r2SCAN+rVV10 predicts that the band of the O-H stretch of OH bonded to Hf and Si (one mode per cell) at the reacting site before the step O-HfCl2(OH)* + H2O → O-HfCl(OH)2* + HCl (earlier: HfCl4 binds at O-H and loses Cl as HCl, then H2O replaces the grafted group's Cl with OH, releasing HCl) on low-cristobalite SiO2(101) (single-silanol coverage: 4.9 nm⁻²) (in-plane cell area of 1.6 nm²) (remark: not checked against measurements) has an absolute IR intensity A per cell (E-field perpendicular to the surface) of 6.2 km/mol.